clean c-TaN(100) with a distorted structure, surface Ta atom (bonded to 5 N, and to 2 C of the adsorbate; 0.7 Å below the adsorbate-free surface's top heavy atom) beside intact adsorbed CoCp2, adsorbate coverage of 0.65 per nm² | PBEsol ΔSCF on r2SCAN+rVV10 geometries (remark: its lab check passed, but had no case like this; the thin slab distorts; the surface is metastable, as it has a lower form; partly dissociated, with a bond stretched by over 18%; the slab is probably too thin, so it may be 0.4 eV off; its calibration, in a metal, may not carry over) | BE(Ta 4f7/2) relative to the Fermi edge with single-line experimental calibration 23.77 eV
clean Ta(110) surface, surface Ta atom (bonded to 10 Ta, and to 2 C and Mo of the adsorbate; 0.1 Å above the adsorbate-free surface's top heavy atom) beside the adsorbed product of the step Mo(CO)6 → Mo(CO)5* + CO*, adsorbate coverage of 0.81 per nm² | r2SCAN ΔSCF on r2SCAN+rVV10 geometries (remark: its lab check passed, but had no case like this; the product may have lower forms) | BE(Ta 4f7/2) relative to the Fermi edge with single-line experimental calibration 22.34 eV | Ta 4f7/2 CLS relative to the substrate component 0.77 eV | Ta 4f7/2 core-level shift excluding final-state screening, relative to the same line of the substrate 0.71 eV | final-state contribution to the Ta 4f7/2 core-level shift relative to the substrate peak 0.06 eV